DFT results

CePdGa intermetallic (space group Pnma); r²SCAN; Bader volume averaged over Ce sites 21.1 Å^3; Bader volume averaged over Pd sites 23.2 Å^3; Bader volume averaged over Ga sites 18.5 Å^3
CsZnPO4 (space group Pna21); r²SCAN; Bader volume averaged over Cs sites 35.6 Å^3; Bader volume averaged over Zn sites 10.8 Å^3; Bader volume averaged over P sites 2.8 Å^3; Bader volume averaged over O sites 16.6 Å^3
palladium titanium oxide (PdTiO4) (space group Cmmm); r²SCAN; Bader volume averaged over Pd sites 10.6 Å^3; Bader volume averaged over Ti sites 6.9 Å^3; Bader volume averaged over O sites 11.4 Å^3
Au6ZnGa2 intermetallic (space group C2/m); r²SCAN; Bader volume averaged over Au sites 21.6 Å^3; Bader volume averaged over Zn sites 13.1 Å^3; Bader volume averaged over Ga sites 13.5 Å^3
MgPt2Cu (space group P4/mmm); r²SCAN; Bader volume averaged over Mg sites 4.9 Å^3; Bader volume averaged over Pt sites 20.4 Å^3; Bader volume averaged over Cu sites 11.7 Å^3
Ca2Cu5Ga5 (space group Pmmm); r²SCAN; Bader volume averaged over Ca sites 13.7 Å^3; Bader volume averaged over Cu sites 16.4 Å^3; Bader volume averaged over Ga sites 17.3 Å^3
Ca2Zn3In intermetallic (space group Fmmm); r²SCAN; Bader volume averaged over Ca sites 14.7 Å^3; Bader volume averaged over Zn sites 24.7 Å^3; Bader volume averaged over In sites 32.5 Å^3
MgMnTi(PO4)3 (space group Cc); r2SCAN+U; Bader volume averaged over Mg sites 5.2 Å^3; Bader volume averaged over Mn sites 7.6 Å^3; Bader volume averaged over Ti sites 6.9 Å^3; Bader volume averaged over P sites 2.8 Å^3; Bader volume averaged over O sites 15.5 Å^3
strontium lanthanum tin nitride (SrLa2SnN) (space group P4/mmm); r2SCAN+rVV10; Bader volume averaged over Sr sites 19.3 Å^3; Bader volume averaged over La sites 24.9 Å^3; Bader volume averaged over Sn sites 48.6 Å^3; Bader volume averaged over N sites 16.2 Å^3
lanthanum zinc gallium silicide (La2Zn4Ga3Si) (space group P-4m2); r²SCAN; Bader volume averaged over La sites 22.7 Å^3; Bader volume averaged over Zn sites 16.8 Å^3; Bader volume averaged over Ga sites 19.7 Å^3; Bader volume averaged over Si sites 20.9 Å^3
Y2Pd4ZnGa3 intermetallic (space group P-4m2); r²SCAN; Bader volume averaged over Y sites 16.0 Å^3; Bader volume averaged over Pd sites 21.6 Å^3; Bader volume averaged over Zn sites 14.8 Å^3; Bader volume averaged over Ga sites 16.1 Å^3
barium yttrium indium telluride (Ba2YInTe5) (space group Cmc21); r2SCAN+rVV10; Bader volume averaged over Ba sites 28.7 Å^3; Bader volume averaged over Y sites 16.8 Å^3; Bader volume averaged over In sites 23.2 Å^3; Bader volume averaged over Te sites 45.8 Å^3
KIr(PO4)2 (space group C2/m); r²SCAN; Bader volume averaged over K sites 20.4 Å^3; Bader volume averaged over Ir sites 11.1 Å^3; Bader volume averaged over P sites 3.0 Å^3; Bader volume averaged over O sites 15.4 Å^3
Sc2Hf2Zr3 intermetallic (space group C2/m); r²SCAN; Bader volume averaged over Sc sites 14.9 Å^3; Bader volume averaged over Hf sites 27.7 Å^3; Bader volume averaged over Zr sites 25.4 Å^3
LiCuU2O2Se2 (space group P-4m2); r²SCAN; Bader volume averaged over Li sites 3.3 Å^3; Bader volume averaged over Cu sites 15.1 Å^3; Bader volume averaged over U sites 19.9 Å^3; Bader volume averaged over O sites 12.0 Å^3; Bader volume averaged over Se sites 28.2 Å^3
holmium beryllium arsenide (HoBe3As3) (space group R-3); r²SCAN; Bader volume averaged over Ho sites 15.8 Å^3; Bader volume averaged over Be sites 2.7 Å^3; Bader volume averaged over As sites 33.4 Å^3